DFT results

PtFeBa2O6 (Fm-3m, No. 225) / OFR2 / net magnetic moment μ 0.6 μB per atom
Ni6Co3Cu5 (Cm, No. 8) / r2SCAN meta-GGA / net magnetic moment μ 0.7 μB per atom
layered perovskite MnK2F4 / PBEsol+SOC / net magnetic moment μ 0.7 μB per atom
Sn2CuCo9 (P-3m1, No. 164) / HSE06 hybrid DFT / net magnetic moment μ 1.4 μB per atom
WV3Si2C6 (P3m1, No. 156), P3m1-type order, 8% pairs of dissimilar atoms / r2SCAN meta-GGA / net magnetic moment μ 0.0 μB per atom
MnFe8Pt (Cmmm) / DFT (PBEsol) / net magnetic moment μ 2.2 μB per atom
Mn2TiS6 (P-3m1, No. 164) / rev-vdW-DF2 / net magnetic moment μ 0.6 μB per atom
MgRhCo2C (P4/mmm), +2.25% biaxial strain in the (001) plane / DFT-LDA (remark: doubtful: the smearing may have much effect on the result) / net magnetic moment μ 0.1 μB per atom
VMo2Se2Te4 (P3m1, No. 156) / HSE06 hybrid DFT / net magnetic moment μ 0.1 μB per atom
VMg5O6 (C2/m, No. 12) / MVS / net magnetic moment μ 0.2 μB per atom
Ni3Pt4Pd (I4/mmm, No. 139) / optB86b-vdW / net magnetic moment μ 0.4 μB per atom
CoRhScGe (F-43m, No. 216), under 15 GPa / r2SCAN meta-GGA / net magnetic moment μ 0.3 μB per atom
Ga3Co6Fe (P21/m, No. 11), uniaxial ε_[100] = +3%, ε⊥ = 0 / r2SCAN meta-GGA / net magnetic moment μ 1.1 μB per atom
AlCuAgMn (F-43m, No. 216), (001)-plane biaxial strain: +2%, cell clamped out of plane / r2SCAN meta-GGA / net magnetic moment μ 1.0 μB per atom
CoMn (Pm-3m, No. 221) / MS1 / net magnetic moment μ 2.0 μB per atom
TiRhCoGe (R3m) / HSE06 hybrid DFT / net magnetic moment μ 0.0 μB per atom